Computed values

- tetragonal OsGa2 in I4/mmm, no. 139: Boltzmann transport at a constant relaxation time (r²SCAN's bands fitted to HSE06's, with spin-orbit coupling) S (n-type, 10²⁰ cm⁻³, 600 K, constant τ) -242 μV/K, inertial (conductivity) effective mass at 600 K with 10²⁰ holes/cm³ 0.21 m0, S (p-type, 10²⁰ cm⁻³, 600 K, constant τ) 125 μV/K, n-type power factor anisotropy at 600 K (best-axis peak over worst-axis value at the same doping) 1.8, ratio of the maximum p-type power factor along the best axis to the worst-axis power factor at the same carrier concentration and 600 K 1.8, Nv*K* for electrons (n = 10²⁰ cm⁻³, T = 600 K) 4.5